Compound; Symmetry; Functional; Result
NbAmCrSrO₆; F4̄3m, cubic; hybrid DFT (HSE06); theoretical least direct gap 0.51 eV
Zn₃MgSc₂; P4/mmm, tetragonal; DFT (r2SCAN); resistivity times mean free path along worst axis 15.4 ×10⁻¹⁶ Ω m²
Sr₂Sb; P4/nmm, tetragonal; r2SCAN+rVV10 shifted to the HSE06 gap; "theoretical onset above band gap 0.57 eV; onset of direct absorption at 10 per μm 1.08 eV; direct absorption at 589 nm 26 per μm; efficiency of an ideal solar cell 0.5 μm thick by direct absorption 7.4 %"
Al₃Zr₄Sc₂N₃; C2/c, monoclinic; DFT (r2SCAN); states at the Fermi level 0.28 per eV per atom